First-principles data

Task: estimate the r2SCAN result for Sc2Hf8Sn2N9 (space group P4/mmm, no. 123).
Answer: net spin moment 0.00 μB per atom

Q: What does r2SCAN give for ZnTi3N2 (space group P6_3/mmc, no. 194)?
A: The net spin moment is 0.00 μB per atom.

Q: What does r²SCAN+U give for ZnAlCrO4 (space group Imma, no. 74)?
A: The net spin moment is 0.00 μB per atom.

Task: estimate the r2SCAN result for orthorhombic PrGaO3 (remark: 4f moments left out).
Answer: net spin moment 0.00 μB per atom